Computed values

wurtzite gallium nitride (space group P6_3mc, no. 186), manganese-on-gallium substitution next to an interstitial fluorine atom, charge +2, spin 1/2, about Cs symmetry, nucleus: Ga with 4 N at 1.93 to 1.99 Å, 3.19 Å from the atom with the most spin, mean of 2 alike; r2SCAN on HSE06 geometries (remark: may be spin-contaminated; the sign means little, as η is near 1); C_Q(⁶⁹Ga): 12.3 MHz